## single H substituting for one O in amorphous In–W oxide of composition In:W = 5:1, EF − E_CBM = 0, vs. ½O2 and ½H2
DD-PBE0 results
remark: a learned potential made the glass; not checked against measurements; single trapped electrons weren't searched, and may be lower in hybrids
σ of the defect formation energy E^f over all sampled sites for q = +1: 0.40 eV

## an O vacancy in amorphous In-Sc oxide (In:Sc = 5:1), Fermi level at the conduction band minimum, against ½O2
DD-PBE0 results
remark: a learned potential made the glass; not checked against measurements
σ of the defect formation energy E^f over all sampled sites for q = +2: 0.71 eV